Simulation summary

amorphous HfO$_{2}$ film with TiN(001) top and bottom electrodes and 5.2 × 10¹⁴ cm⁻² of extra oxygen, Hf atom (bonded to 7 O at 2.05 to 2.40 Å; 2.5 Å from the defect's centre; 3.5 Å into the amorphous HfO2 from the electrode's outer plane) at an O vacancy (2.1 Å into the amorphous HfO2 from the electrode's outer plane) in a stack by PBEsol ΔSCF on r²SCAN geometries (remark: atoms' shifts narrowly missed their lab check; one small model of the interface; the stack has a lower, rebuilt form; the frozen core made Hf's shifts 21% too large in test molecules) => Hf 4f binding energy shift with respect to the same atom without the defect -0.09 eV, Hf 4f initial-state shift referenced to the same atom without the defect -0.07 eV, screening part of the defect-induced Hf 4f core-level shift (same atom, with vs. without the defect) -0.02 eV